Simulation summary

crystal	space group	method	remark	mixing energy relative to Pb$_3$CdTe$_4$ and Sn$_3$CdTe$_4$ in the Cmmm structure [meV atom⁻¹]
Sn$_2$PbCdTe$_4$	Cmmm, No. 65	DFT-LDA	doubtful: it includes the strain energy of another functional's geometry	-5.924